First-principles data

1. Br4Cl2K2Th [C2/m]: r2SCAN+rVV10 n(K 3p) per atom summed over filled states 6.0, barycentre of the filled part of the K 3p band referenced to the valence band edge E_v -11.98 eV, n(Th 6d) per atom summed over filled states 2.2, n(Th 5f) per atom summed over filled states 0.7, barycentre of the filled part of the Th 5f band referenced to the valence band edge E_v -0.83 eV, n(Br 4p) per atom summed over filled states 5.4
2. Zr2Ru [P4/mmm]: r2SCAN mean Zr Bader volume 17.5 Å³, mean Ru Bader volume 22.5 Å³